Computed values

TiAlN2 [#141], interstitial chlorine (Cl_{i}) diffusion, at rest Cl takes a site of N and pushes that atom out, in the fastest direction, within the (001) plane by PBEsol + harmonic transition-state theory on rescaled r²SCAN geometries and vibrations (remark: not checked against measurements; the small cell strains the interstitial, raising its energy; the small cell strains the saddle, raising its energy; a lower path may have been missed; most of the impurity would be trapped at vacancies, so a measured diffusivity would be lower) => log₁₀ D (D in m²/s) at 100 °C -56.1, log₁₀ D (D in m²/s) at 400 °C -34.5, log₁₀ D (D in m²/s) at 800 °C -24.5, diffusion activation energy Q (from the slope of the Arrhenius plot at 400 °C) 3.59 eV, log₁₀[D₀/(m² s⁻¹)] at 400 °C -7.6
TiTaN2 [#141], interstitial hydrogen (H_{i}) diffusion, no tunneling, in the slowest direction, along [001] by RPBE + harmonic transition-state theory on rescaled r²SCAN geometries and vibrations (remark: not checked against measurements; the real crystal is probably full of vacancies, unlike this ideal one; most of the impurity would be trapped at vacancies, so a measured diffusivity would be lower) => log₁₀ D (D in m²/s) at 100 °C -16.5, log₁₀ D (D in m²/s) at 400 °C -11.8, log₁₀ D (D in m²/s) at 800 °C -9.5, diffusion activation energy Q (from the slope of the Arrhenius plot at 400 °C) 0.79 eV, log₁₀[D₀/(m² s⁻¹)] at 400 °C -5.8
PtAl2 [#225], interstitial carbon (C_{i}) diffusion, at rest C takes a site of Pt and pushes that atom out by r²SCAN+rVV10 + harmonic transition-state theory on rescaled r²SCAN geometries and vibrations (remark: not checked against measurements; the lowest interstitial has a host atom off its site, which may take a high barrier to reach; in the undisturbed crystal it would dissolve less, bind to vacancies more strongly and perhaps move faster) => log₁₀ D (D in m²/s) at 100 °C -29.4, log₁₀ D (D in m²/s) at 400 °C -19.6, log₁₀ D (D in m²/s) at 800 °C -15.0, diffusion activation energy Q (from the slope of the Arrhenius plot at 400 °C) 1.64 eV, log₁₀[D₀/(m² s⁻¹)] at 400 °C -7.3
Ti2AlC [#194], interstitial argon (Ar_{i}) diffusion, on the way Ar takes a site of Al and pushes that atom out, in the fastest direction, within the (001) plane by r²SCAN + harmonic transition-state theory (remark: not checked against measurements; one hop wasn't confirmed by a DFT saddle, so a barrier may be higher; a lower path may have been missed; most of the impurity would be trapped at vacancies, so a measured diffusivity would be lower) => log₁₀ D (D in m²/s) at 100 °C -14.2, log₁₀ D (D in m²/s) at 400 °C -10.6, log₁₀ D (D in m²/s) at 800 °C -8.9, diffusion activation energy Q (from the slope of the Arrhenius plot at 400 °C) 0.61 eV, log₁₀[D₀/(m² s⁻¹)] at 400 °C -6.0